Sc19SbGe12 (No. 149) by r²SCAN-L => density of states within about 0.4 eV of the Fermi level 0.638 states/eV per atom
D019 Fe3Ga, Si dopant on a Fe site (SiFe), on 1 of 18 sublattice sites by GGA-PBEsol => density of states within about 0.4 eV of the Fermi level 0.786 states/eV per atom, spin polarisation near the Fermi level -19.71 %, net spin moment of the cell 34.32 μB, largest spin moment on one atom 2.246 μB
Zr4Nb2C3N3 (No. 12), W dopant on a Zr site (WZr), on 1 of 12 sublattice sites by HSE03 => density of states within about 0.4 eV of the Fermi level 0.229 states/eV per atom
Pt6Ni5Al (No. 12), Ir dopant on a Pt site (IrPt) (next to 1 Al, 7 Ni and 4 Pt), Ir doping level: 8.33% by r²SCAN => density of states within about 0.4 eV of the Fermi level 0.888 states/eV per atom, spin polarisation near the Fermi level -52.49 %, net spin moment of the cell 12.43 μB, largest spin moment on one atom 0.976 μB
Nb3Ni2 (No. 139), neutral Ni-on-Nb antisite defect (NiNb) (14-fold site), 25 atoms/cell by GGA-PBEsol => density of states within about 0.4 eV of the Fermi level 1.014 states/eV per atom
HfZr2Ti3N6 (No. 10), neutral Ti vacancy (VTi) (site 2 of 2), 24 atoms/cell by HSE => density of states within about 0.4 eV of the Fermi level 0.268 states/eV per atom
Cr2MoVN4 (No. 187), Al dopant on a Cr site (Al_{Cr}), Al doping level: 12.5% by GGA-PBEsol => density of states within about 0.4 eV of the Fermi level 0.477 states/eV per atom, spin polarisation near the Fermi level -1.94 %, net spin moment of the cell 1.433 μB, largest spin moment on one atom 0.369 μB
NbW3S4Se4 (No. 187), neutral W-on-Se antisite defect (WSe) (site 2 of 2), 36 atoms/cell by HSE12s => density of states within about 0.4 eV of the Fermi level 0.174 states/eV per atom
Gd6BiO12 (R-3) by HSE => density of states within about 0.4 eV of the Fermi level 0.160 states/eV per atom, spin polarisation near the Fermi level 99.25 %, largest spin moment on one atom 6.910 μB
NbMn4P2 (P42/mnm), (001) surface, 5.4 Å film by HSE => density of states within about 0.4 eV of the Fermi level 0.510 states/eV per atom
Mn2CoSb (No. 216), neutral Co-on-Mn antisite defect (CoMn) (next to 4 Mn and 4 Sb), 32 atoms/cell by r²SCAN (remark: doubtful: the cell may not be fully relaxed) => density of states within about 0.4 eV of the Fermi level 0.714 states/eV per atom, spin polarisation near the Fermi level -44.14 %, net spin moment of the cell 60.94 μB, largest spin moment on one atom 3.744 μB
Cr5Te6Se2 (No. 12), neutral Se vacancy (VSe), 26 atoms/cell by r²SCAN => density of states within about 0.4 eV of the Fermi level 0.313 states/eV per atom, spin polarisation near the Fermi level 68.46 %, net spin moment of the cell 30.18 μB, largest spin moment on one atom 3.434 μB